[SevenNet-0 (machine-learned potential)] SnSi2C3 (Imm2), neutral C vacancy (V_C) (4-fold site), 30-atom supercell, referenced to the pure elements: ΔEf = 0.20 eV
[PBE+D3] Te2Se7 (P1), neutral Se vacancy (V_Se) (site 5 of 7), 36-atom host supercell, Te-rich regime: ΔEf = 1.18 eV
[PBEsol] InGa2AsSb2 (P3m1), neutral As interstitial, 24-atom cell, from the pure elements: ΔEf = 1.81 eV
[PBE+D3(BJ)] ordered Mg0.8Cd0.2Se (Cm), neutral antisite Cd on the Mg sublattice (Cd_Mg) (site 3 of 4), 30-atom supercell, referenced to the pure elements (remark: doubtful: it includes the strain energy of another functional's geometry): ΔEf = 1.41 eV
[WC] NbGe2 (P3212), neutral Ge vacancy, 27-atom cell, Nb-rich (remark: doubtful: it includes the strain energy of another functional's geometry): ΔEf = 1.23 eV
[SevenNet-l3i5 (machine-learned potential)] Rh-Pb compound RhPb2 (I4/mcm), neutral Rh vacancy (V_Rh), 24-atom host supercell, Rh-rich regime: ΔEf = 0.37 eV
[rev-vdW-DF2] titanium tantalum aluminum carbide TiTaAlC (P63mc), neutral Ti vacancy (V_Ti), 32-atom supercell, referenced to the pure elements (remark: doubtful: it includes the strain energy of another functional's geometry): ΔEf = 4.95 eV
[LDA] pyrite-type SiP2, neutral Si vacancy (V_Si), 24-atom host supercell, P-rich regime (remark: doubtful: it includes the strain energy of another functional's geometry): ΔEf = 2.75 eV
[r2SCAN] Mg2TiGeO6 (R3), neutral Cu interstitial, 40-atom cell, from the pure elements: ΔEf = 4.42 eV
[PBEsol] GeSi8C3 (P3m1), neutral Si vacancy (V_Si) (site 8 of 8), 36-atom supercell, referenced to the pure elements (remark: doubtful): ΔEf = -0.23 eV
[PBEsol+D3(BJ)] SnGeSi2O8 (Cmmm), neutral Si vacancy (V_Si), 24-atom supercell, referenced to the pure elements (remark: doubtful: it includes the strain energy of another functional's geometry): ΔEf = 13.81 eV
[r2SCAN] chalcopyrite LiInTe2 (I-42d), neutral Li interstitial, 32-atom cell, from the pure elements: ΔEf = -0.17 eV